First-principles data

crystal & case & method & remark & preferred charge state for a Fermi level at the valence band top of amorphous La$_2$O$_3$ [e] & equilibrium charge state at E$_F$ = E$_C$ in a-La$_2$O$_3$ [e] \\
\hline
interstitial hydrogen near the interface between amorphous La$_2$O$_3$ and the underlying amorphous SiO$_2$ & z = 4.0 Å into a-La$_2$O$_3$ (z = 0 at interface 1), bonding neighbors: q = +1, 1 La + 1 O, and q = -1, 3 La & HISS & one site in one model; shallow levels aren't counted; includes a wider rearrangement of the stack & 1 & -1 \\